DFT results

We ran RPBE on a single Cu adatom on one layer of pseudomorphic Zn on Cu(111) (remark: not checked against measurements; the added element's arrangement is assumed) and found that its hopping diffusion barrier in the easiest direction is 0.051 eV.
We ran RPBE on a single Co adatom on Ta(110) covered by one pseudomorphic Nb layer (remark: not checked against measurements; functionals disagree on its spin; the added element's arrangement is assumed) and found that its hopping diffusion barrier in the easiest direction is 0.421 eV.
We ran DFT-PBEsol on a Cu monomer on bare AlN(101̄0) (remark: the same calculation in r2SCAN+rVV10 missed its lab check on barriers) and found that its hopping diffusion barrier in the easiest direction is 0.479 eV and its hopping diffusion barrier in the second easiest direction is 1.137 eV.
When a single Mo adatom on one layer of pseudomorphic Nb on W(110) is calculated with DFT-PBEsol (remark: not checked against measurements; the added element's arrangement is assumed), the hopping diffusion barrier in the easiest direction is 0.373 eV.
When a single C atom adsorbed on the bare Ta-terminated θ-TaN(0001) surface is calculated with rev-vdW-DF2 (remark: the same calculation in r2SCAN+rVV10 missed its lab check on barriers), the hopping diffusion barrier in the easiest direction is 0.570 eV.
We ran RPBE on a single adatom of Mo on Co(0001) with one quarter of its top-layer sites taken by Mg (remark: not checked against measurements; the adatom is metastable, as it's lower once it enters or rearranges the surface; the added element's arrangement is assumed) and found that its hopping diffusion barrier in the easiest direction is 1.396 eV.
When a single Mo adatom on diamond(111), with one H on each top C atom is calculated with rev-vdW-DF2 (remark: the same calculation in r2SCAN+rVV10 missed its lab check on barriers; the adatom is metastable, as it's lower once it enters or rearranges the surface; it has partly or wholly broken a bond of the surface), the hopping diffusion barrier in the easiest direction is 1.785 eV.
We ran DFT-PBEsol on a single Au adatom on bare β-Si3N4(0001) (remark: the same calculation in r2SCAN+rVV10 missed its lab check on barriers; the surface is metastable, as it has a lower form) and found that its hopping diffusion barrier in the easiest direction is 1.777 eV.
We ran rev-vdW-DF2 on a single W adatom on bare tetragonal W2N(001), of the β-Mo2N type (remark: the same calculation in r2SCAN+rVV10 missed its lab check on barriers; the adatom is metastable, as it's lower once it enters or rearranges the surface; it may sink or react before it hops; the surface is metastable, as it has a lower form) and found that its hopping diffusion barrier in the easiest direction is 1.354 eV.
When a single Ga adatom on clean Si(100)-p(2×2) with buckled dimers is calculated with HSE06//r²SCAN+rVV10 (remark: the same calculation in r2SCAN+rVV10 missed its lab check on barriers; may depend on the cell and k-mesh), the hopping diffusion barrier in the easiest direction is 0.358 eV and the hopping diffusion barrier in the second easiest direction is 0.492 eV.
When Ag_1 on Ir(111) is calculated with r²SCAN+rVV10 (remark: this method missed its lab check on barriers), the hopping diffusion barrier in the easiest direction is 0.112 eV.
We ran DFT-PBEsol on a single Ru adatom on two layers of pseudomorphic Cu on Ru(0001) (remark: not checked against measurements; the adatom is metastable, as it's lower once it enters or rearranges the surface; the added element's arrangement is assumed) and found that its hopping diffusion barrier in the easiest direction is 0.392 eV and its barrier for exchange with a surface atom is 0.189 eV.